Calculated properties

Formula, Symmetry, System, Functional, Remark, Result
diffusion of the Ti vacancy along the (113) twin boundary in C54 TiSi2, -, with a the shortest axis and c the longest, DFT (r2SCAN), not checked against measurements, diffusion barrier along [1-10] 2.56 eV
SiO2(101) surface in the α-cristobalite phase with a silanol number of 4.9 OH/nm² (single silanols), -, "etch step (*O)3SiF + HF(g) → (*O)2SiF2 + *OH (HF breaking the Si-O back bond; biaxially strained by +4%), supercell cross-section 1.76 nm²", r2SCAN+rVV10, this method missed its lab check on barriers; a higher saddle may lie on the way, intrinsic activation barrier (referenced to the adsorbed reactants) 1.58 eV; transition-state energy relative to the separated reactants 0.79 eV; reverse activation barrier 1.20 eV
"H_i defect in amorphous In-Hf oxide, cation ratio In:Hf = 5:1", -, sample average, DFT (r2SCAN), "a learned potential made the glass; the activation energy is too high, to judge by measurements on In-Ga-Zn oxides", "activation energy for long-range migration out of the deepest trap site, charge +1 1.28 eV"
"anatase TiO2:In,F (1 In replacing Ti, 1 F replacing O, 16-formula-unit cell)", -, "lowest arrangement found in the search, no applied stress, Pmm2, undistorted-anatase axes a ≤ b, single domain at 0 K, clamped lattice", r2SCAN+rVV10 with PBEsol's Born charges and ε∞, "this method missed its lab check; the cell is polar, so this may be a frozen ferroelectric's response", dielectric constant along b between fields of ±1 MV/cm 72.4; induced polarization ΔP along b at E = 1 MV/cm 6.33 μC/cm2; stored energy density ∫E dP from 0 to 1 MV/cm along b 2.86 J/cm³
Zr in place of one Co atom 3.0 Å below the Co/Si-terminated CoSi(100) surface, -, -, rev-vdW-DF2, -, vertical position of Zr above the clean surface's outermost atoms -2.50 angstrom; off-site displacement of Zr 0.58 angstrom; d_min(Zr–Co) 2.51 angstrom; d_min(Zr–Si) 2.56 angstrom; Bader charge on Zr 1.32 e; maximum host-atom displacement 0.94 angstrom
antiferrodistortive SrTiO3, -, "Co_Ti defect, net magnetization 1 μB (q = 0), 2 μB (q = -1), metastable geometry for q = -1", HISS, the spin is unsure; a lower electronic state was found; depends on the cell's size; may include a distortion of the host itself; this method missed its lab check, trap level Et − Ev (0/−) 1.24 eV; trap depth Ec − Et (0/−) 2.82 eV
cadmium-doped AlSb (F-43m) with a dopant concentration of 5.4×10²⁰ atoms/cm³ (3.12% of the aluminum replaced), -, "periodic doping, neutral charge state, lattice vectors held at pristine r2SCAN+rVV10 values, SOC off", LAK on r2SCAN geometries, not checked against measurements, doping-induced shift of the lowest sublevel of the split valence band edge -0.539 eV; weight of the lowest split VBM level in the spectral function 9 %; energy shift upon doping of the second-lowest component of the split valence band maximum 0.121 eV; spectral weight of the second-lowest VBM-derived level 90 %
(001) facet of monoclinic ZrO2 hydroxylated to 7.5 bridging OH sites per nm², -, "band of the bend of OH bonded to two Zr (the highest in wavenumber of 4 such; one mode per cell) at the reacting site after the step O-H* + MoO2Cl2 → O-MoO2Cl* + HCl, supercell cross-section 1.1 nm²", DFT-PBEsol, such values missed their lab check in r2SCAN+rVV10; the product may have lower forms, ω_harm 1169 1/cm
Ru2Al3, I4/mmm, "Ni migration by the vacancy mechanism, on Al's site, paired with a vacancy of Al, rich limits set by the pure elements or spontaneous vacancies, ignoring other compounds", DFT (r2SCAN), this method missed its lab check; an upper bound; diffusion in real samples may be far faster, "Ea for diffusion, equilibrium cv, Ru-rich 2.89 eV; Ea for diffusion, equilibrium cv, Al-rich 4.17 eV"
ZnInGaO4, R3m, "Na on In's site, ordered model, neutral", PBEsol (partly with r2SCAN force constants) + T-matrix, "not checked against measurements; the real, disordered material conducts heat much less well", lowest phonon resonance frequency (sharp or broad resonance) in the scattering phase shifts 2.3 THz
near-interfacial N_Si defect with H incorporated in Si2N2O-on-Si(001), -, 3.9 Å from interface 1 on the Si side, DFT (r2SCAN), one site in one model; an unsure charge correction; not checked against measurements, "detachment energy of hydrogen as a free atom, with the charge state staying at +1 5.11 eV; Eb vs. free H atom (EF = EV of Si, positive if bound) 4.56 eV; BE relative to gas-phase atomic H (EF = (EC + EV)/2 of Si, positive = favorable binding) 4.18 eV"
wurtzite ZnO, P63mc, "S on O's site, charge +1, spin 1/2, about C1 symmetry, nucleus: Zn with 3 O at 1.95 to 1.96 Å and 1 S at 2.27 Å, 2.27 Å from the atom with the most spin", hybrid DFT (HSE06), this charge is never the stable one; not fully relaxed; probably depends on the cell's size; sensitive to the k-mesh, zinc-67 nuclear quadrupole coupling constant (NQCC) 15.4 MHz; ηQ 0.34; net unpaired spin inside the atomic Voronoi polyhedron 0.004 electrons; spin-up minus spin-down s occupation in the atom's PAW sphere -0.003 electrons; l = 1 component of the spin population in the atom's PAW sphere -0.002 electrons; d-orbital spin population in the atom's PAW sphere 0.009 electrons
amorphous indium gallium zinc oxide with an atomic ratio of In:Ga:Zn = 2:3:1, -, "O atom (bonded to 2 Ga and 2 Zn; 2.85 Å from the defect) at interstitial H (charge -1; as a hydroxyl; nearest metals Zn at 2.4 Å, Ga at 2.6 Å, In at 2.7 Å, In at 2.8 Å and Ga at 3.0 Å)", DFT (r2SCAN), "such values missed their lab check; a learned potential made the glass; it may ionize in a larger cell; metals trap two of the electrons, and in HSE06 such forms are almost never as stable as charge +1", ¹⁷O quadrupole coupling C_Q (eQV_zz/h) -1.68 MHz; asymmetry parameter η of the electric field gradient tensor 0.77
Zr at the Σ3 (110) twist grain boundary in bcc Mo, -, "substituting for Mo 1.2 Å from the boundary plane, one solute atom per 0.84 nm²", DFT (r2SCAN), this method missed its lab check, segregation energy ΔE_seg from a bulk Mo substitutional site (negative if bound) 0.07 eV
amorphous Ga-Zn mixed oxide with a molar Ga-to-Zn ratio of 1:5, -, "Zn atom (neighbours O at 1.86 and 1.92 Å; H at 1.67 and 2.10 Å; nearest metal Zn at 2.82 Å; 1.59 Å from the defect) at an O vacancy holding two H (charge 0; as two H on metals; the missing O was bonded to 1 Ga and 3 Zn; nearest metals Zn at 1.6 Å, Ga at 2.0 Å, Zn at 2.2 Å, Zn at 2.3 Å and Ga at 3.3 Å)", r2SCAN ΔSCF, not checked against measurements; a learned potential made the glass, Zn 2p core-level binding energy shift relative to the Zn average in the defect-free film 0.68 eV
gaseous SbFBr2, -, name: dibromofluoroantimony, G0W0@ωB97X-D3(BJ)//ωB97X-D3(BJ), not checked against measurements, "vertical ionization energy from occupied level 2 (counted from the HOMO, degenerate levels as one) 10.9 eV; vertical ionization energy from occupied level 3 (counted from the HOMO, degenerate levels as one) 11.1 eV; vertical ionization energy from occupied level 4 (counted from the HOMO, degenerate levels as one) 11.5 eV; vertical ionization energy from occupied level 5 (counted from the HOMO, degenerate levels as one) 12.1 eV; vertical ionization energy from occupied level 6 (counted from the HOMO, degenerate levels as one) 12.9 eV; vertical ionization energy from occupied level 7 (counted from the HOMO, degenerate levels as one) 15.1 eV"
"metal-insulator-metal stack (amorphous Al2O3, TiN(001) electrodes, O excess of 5.2 atoms/nm²)", -, "N on O's site (1.9 Å into the amorphous Al2O3 from the electrode's outer plane; nearest its centre are N at 0.0 Å, Ti at 1.8 Å and Al at 1.8 Å) in a stack", PBEsol on r2SCAN geometries, "atoms' shifts narrowly missed their lab check; one small model of the interface; the stack has a lower, rebuilt form", "mean initial-state N 1s core-level shift (CLS) in binding energy due to the defect for 2 atoms at 3.0 Å from its centre -0.12 eV; defect-induced initial-state O 1s binding-energy shift for one atom 3.1 Å from the defect center (lower-valued of 2 site types at that distance) -0.14 eV; initial-state ΔBE(O 1s) due to the defect (single atom, higher ΔBE of 2 site types 3.1 Å from defect center) -0.05 eV; defect-induced initial-state N 1s CLS of a single atom at 3.1 Å from the centre of the defect -0.16 eV; mean initial-state O 1s core-level shift (CLS) in binding energy due to the defect for 2 atoms at 3.2 Å from its centre -0.03 eV; mean initial-state Ti 2p core-level shift (CLS) in binding energy due to the defect for 2 atoms at 3.4 Å from its centre -0.04 eV"
Ni3Si, "Pm-3m, no. 221", "brittle cleavage parallel to the (100) crystallographic plane, L1₂ structure, cleaved between planes 1.73 Å apart, mixed Ni–Si termination on one face and pure Ni on the other", r2SCAN+rVV10 on r2SCAN geometries, not checked against measurements; r2SCAN probably overstates the clean faces' magnetism, "relaxed cleavage energy (sum over both faces, 1×1 cell) 6.01 J/m2; ideal work of separation W_sep to create two unrelaxed surfaces 6.21 J/m2; peak cohesive stress in unrelaxed cleavage, approximated by the stress at r2SCAN's peak-stress opening 40.7 GPa"
amorphous indium gallium zinc oxide with an atomic ratio of In:Ga:Zn = 1:2:1, -, "In atom (bonded to 5 O; 3.61 Å from the defect) at an O vacancy (charge +2; the missing O was bonded to 2 Ga and 1 Zn; nearest metals Ga at 2.5 Å, Zn at 2.7 Å, Ga at 2.7 Å, Ga at 2.9 Å and Ga at 3.1 Å)", LAK on r2SCAN geometries, "such values missed their lab check, which had only other elements; a learned potential made the glass", indium-115 quadrupolar coupling C_Q -104 MHz
a single Cr adatom on Au(100), -, -, RPBE, the same calculation in r2SCAN+rVV10 missed its lab check on metal adatoms, atomic adsorption energy with respect to the isolated atom (negative means binding) -2.429 eV
"hydroxylated (-111) surface of monoclinic HfO2 (2.3 terminal OH/nm², 2.3 bridging OH/nm², 2.3 H2O/nm²)", -, "Xe atom (no bond to the surface) of reacted XeF2 (split into Xe (with no bond to the surface) and 2 × F (on Hf)), at a coverage of 0.76/nm²", r2SCAN ΔSCF on r2SCAN+rVV10 geometries, "its lab check passed, but had no case like this; other products may be lower", "Xe 3d5/2 BE (vs. E_vac of the adsorbate-free surface, one-point calibration to experiment) 675.59 eV"
P42/nmc-phase ZrO2 whose cation sites are 3.12% V and whose anion sites are 1.56% N, -, "zero stress, one Zr31VO63N special quasirandom structure (SQS)", DFT (r2SCAN), the same calculation in r2SCAN+rVV10 missed its lab check, average low-frequency dielectric constant at constant strain 53.4; smallest eigenvalue of the static εr tensor at zero strain change 18.8; intermediate principal value of the clamped static dielectric tensor 69.2; maximum principal value of the clamped static dielectric tensor (constant strain) 72.1
amorphous Ga2O3, -, "O atom (bonded to 3 Ga; to 4 Ga without the defect; 2.19 Å from the defect) at an O vacancy (charge +2; the missing O was bonded to 3 Ga; nearest metals Ga at 2.1 Å, Ga at 2.1 Å, Ga at 2.2 Å, Ga at 3.1 Å and Ga at 3.1 Å)", HSE06 on r2SCAN geometries, such values missed their lab check; a learned potential made the glass, ¹⁷O quadrupole coupling C_Q (eQV_zz/h) 4.22 MHz
Ag_3 cluster adsorbed on Rh(111), -, before reaction with the surface, DFT-PBEsol, the same calculation in r2SCAN+rVV10 missed its lab check, energy of the heaped or upright form relative to the flat-lying form 1.26 eV